Computed values

With HSE06 on r²SCAN geometries, we obtain for an O atom (bonded to 2 In, 1 Ga and 1 Zn; 2.83 Å from the defect) at an O vacancy (charge 0; the missing O was bonded to 1 In, 2 Ga and 1 Zn; nearest metals Zn at 1.7 Å, Ga at 1.8 Å, Ga at 1.9 Å, In at 2.5 Å and Zn at 3.7 Å) in low-density amorphous structure of InGaZnO4 at 5.24 grams per cubic centimetre (remark: such values missed their lab check; a learned potential made the glass) a NQCC C_Q for ¹⁷O of 3.92 MHz.